Computed values

Calculations on Re<sub>2</sub>Sc<sub>3</sub>Si<sub>4</sub> [C2/c] with r2SCAN meta-GGA yield a second-order elastic constant C<sub>44</sub> of 120 GPa, a second-order elastic constant C<sub>55</sub> of 68.3 GPa, a second-order elastic constant C<sub>66</sub> of 77.5 GPa, a second-order elastic constant C<sub>15</sub> of 21.1 GPa, a second-order elastic constant C<sub>25</sub> of 1.4 GPa and a second-order elastic constant C<sub>35</sub> of 6.3 GPa. With r2SCAN meta-GGA, we obtain for SrMg2Pt2 [I4/mmm] a second-order elastic constant C<sub>11</sub> of 107 GPa, a second-order elastic constant C<sub>12</sub> of 48.5 GPa, a second-order elastic constant C<sub>13</sub> of 63.4 GPa, a second-order elastic constant C<sub>33</sub> of 132 GPa, a second-order elastic constant C<sub>44</sub> of 30.8 GPa and a second-order elastic constant C<sub>66</sub> of 37.4 GPa. Calculations on ZnTi<sub>2</sub>O [Cmcm] with r2SCAN meta-GGA yield a second-order elastic constant C<sub>11</sub> of 268 GPa, a second-order elastic constant C<sub>12</sub> of 93.2 GPa, a second-order elastic constant C<sub>13</sub> of 84.2 GPa, a second-order elastic constant C<sub>22</sub> of 254 GPa, a second-order elastic constant C<sub>23</sub> of 102 GPa and a second-order elastic constant C<sub>33</sub> of 358 GPa. With r2SCAN+U, we obtain for TiCrO<sub>4</sub> [C2/m] a second-order elastic constant C<sub>46</sub> of -10.7 GPa. With r2SCAN meta-GGA, we obtain for BiPtSc [F-43m] a second-order elastic constant C<sub>11</sub> of 166 GPa, a second-order elastic constant C<sub>12</sub> of 81.5 GPa and a second-order elastic constant C<sub>44</sub> of 52.2 GPa. Calculations on Zn<sub>5</sub>Y<sub>2</sub>Ge [Cmcm] with r2SCAN meta-GGA yield a second-order elastic constant C<sub>44</sub> of 40.4 GPa, a second-order elastic constant C<sub>55</sub> of 65.1 GPa and a second-order elastic constant C<sub>66</sub> of 55.2 GPa. With r2SCAN meta-GGA, we obtain for BaB2Se4 [I4/m] a second-order elastic constant C<sub>16</sub> of -13.3 GPa. Calculations on Al<sub>4</sub>Zn<sub>3</sub>CuLa<sub>2</sub> [P-4m2] with r2SCAN meta-GGA yield a second-order elastic constant C<sub>11</sub> of 149 GPa, a second-order elastic constant C<sub>12</sub> of 34.2 GPa, a second-order elastic constant C<sub>13</sub> of 58.7 GPa, a second-order elastic constant C<sub>33</sub> of 126 GPa, a second-order elastic constant C<sub>44</sub> of 51.7 GPa and a second-order elastic constant C<sub>66</sub> of 48.0 GPa.